Calculated properties

Q: What does r2SCAN give for NbMo in P4/nmm, No. 129?
A: The imaginary part of the interband dielectric function at 0.5 eV is 44, the imaginary part of the interband dielectric function at 0.75 eV is 39, the imaginary part of the interband dielectric function at 1 eV is 32, the imaginary part of the interband dielectric function at 1.25 eV is 28, the imaginary part of the interband dielectric function at 1.5 eV is 30 and the imaginary part of the interband dielectric function at 2 eV is 26.

Task: estimate the r2SCAN result for NiPdBi2 in P-3m1, No. 164.
Answer: imaginary part of the interband dielectric function at 0.5 eV 61, imaginary part of the interband dielectric function at 0.75 eV 63, imaginary part of the interband dielectric function at 1 eV 48, imaginary part of the interband dielectric function at 1.25 eV 32, imaginary part of the interband dielectric function at 1.5 eV 25 and imaginary part of the interband dielectric function at 2 eV 18

Task: estimate the r2SCAN result for Rh5AgZn6 in Immm.
Answer: imaginary part of the interband dielectric function at 3 eV 9.8 and imaginary part of the interband dielectric function at 5 eV 7.3

Task: estimate the r2SCAN result for SrPtAs2 in P2/m.
Answer: imaginary part of the interband dielectric function at 3 eV 9.8 and imaginary part of the interband dielectric function at 5 eV 9.3

Task: estimate the r2SCAN result for Sc2Rh5GeSi2 in P4/mbm.
Answer: imaginary part of the interband dielectric function at 3 eV 15 and imaginary part of the interband dielectric function at 5 eV 10

Task: estimate the r2SCAN result for ScCoNiSn in F-43m.
Answer: imaginary part of the interband dielectric function at 3 eV 13 and imaginary part of the interband dielectric function at 5 eV 9.1

Task: estimate the r2SCAN result for BaNi2In9 in P6/mmm, No. 191.
Answer: imaginary part of the interband dielectric function at 0.5 eV 74, imaginary part of the interband dielectric function at 0.75 eV 62, imaginary part of the interband dielectric function at 1 eV 62, imaginary part of the interband dielectric function at 1.25 eV 59, imaginary part of the interband dielectric function at 1.5 eV 43 and imaginary part of the interband dielectric function at 2 eV 25

Q: What does r2SCAN+U give for Ba2YCr3O8 in P4/mmm, No. 123?
A: The imaginary part of the interband dielectric function at 3 eV is 2.4 and the imaginary part of the interband dielectric function at 5 eV is 3.1.

Q: What does r2SCAN give for Zr2Ta in C2/m, No. 12?
A: The imaginary part of the interband dielectric function at 0.5 eV is 103, the imaginary part of the interband dielectric function at 0.75 eV is 75, the imaginary part of the interband dielectric function at 1 eV is 60, the imaginary part of the interband dielectric function at 1.25 eV is 39, the imaginary part of the interband dielectric function at 1.5 eV is 31 and the imaginary part of the interband dielectric function at 2 eV is 19.

Q: What does r2SCAN give for Ag2Au4Sn in Cmmm, No. 65?
A: The imaginary part of the interband dielectric function at 0.5 eV is 79, the imaginary part of the interband dielectric function at 0.75 eV is 58, the imaginary part of the interband dielectric function at 1 eV is 42, the imaginary part of the interband dielectric function at 1.25 eV is 29, the imaginary part of the interband dielectric function at 1.5 eV is 20 and the imaginary part of the interband dielectric function at 2 eV is 11.

Q: What does r2SCAN give for HfTiSnC in P63mc, No. 186?
A: The imaginary part of the interband dielectric function at 0.5 eV is 24, the imaginary part of the interband dielectric function at 0.75 eV is 36, the imaginary part of the interband dielectric function at 1 eV is 24, the imaginary part of the interband dielectric function at 1.25 eV is 16, the imaginary part of the interband dielectric function at 1.5 eV is 16 and the imaginary part of the interband dielectric function at 2 eV is 18.

Task: estimate the r2SCAN result for RhPd5In2 in Pbam, No. 55.
Answer: imaginary part of the interband dielectric function at 0.5 eV 85, imaginary part of the interband dielectric function at 0.75 eV 44, imaginary part of the interband dielectric function at 1 eV 33, imaginary part of the interband dielectric function at 1.25 eV 28, imaginary part of the interband dielectric function at 1.5 eV 29 and imaginary part of the interband dielectric function at 2 eV 24

Q: What does r2SCAN give for Ac2MgGa7 in P-4m2, No. 115?
A: The imaginary part of the interband dielectric function at 0.5 eV is 81, the imaginary part of the interband dielectric function at 0.75 eV is 52, the imaginary part of the interband dielectric function at 1 eV is 37, the imaginary part of the interband dielectric function at 1.25 eV is 35, the imaginary part of the interband dielectric function at 1.5 eV is 33 and the imaginary part of the interband dielectric function at 2 eV is 28.

Task: estimate the r2SCAN result for CaPd2P2 in I4/mmm.
Answer: imaginary part of the interband dielectric function at 3 eV 6.6 and imaginary part of the interband dielectric function at 5 eV 6.5

Q: What does r2SCAN give for Zr3RuCu2 in P4/mmm, No. 123?
A: The imaginary part of the interband dielectric function at 0.5 eV is 74, the imaginary part of the interband dielectric function at 0.75 eV is 47, the imaginary part of the interband dielectric function at 1 eV is 33, the imaginary part of the interband dielectric function at 1.25 eV is 27, the imaginary part of the interband dielectric function at 1.5 eV is 27 and the imaginary part of the interband dielectric function at 2 eV is 19.

Task: estimate the r2SCAN result for Ti10Al3Sb3 in P-62m, No. 189.
Answer: imaginary part of the interband dielectric function at 3 eV 11 and imaginary part of the interband dielectric function at 5 eV 8.6